Simulation summary

r2SCAN+D3(BJ) gives the point defect Bi_Ge (next to 3 Ge and 1 Sn) in SnGeSi [#156] (1 out of 8) a DOS near EF (about ±0.4 eV) of 0.127 states/eV per atom.

RPBE gives PtNi3Si4 [R3] a DOS near EF (about ±0.4 eV) of 0.424 states/eV per atom.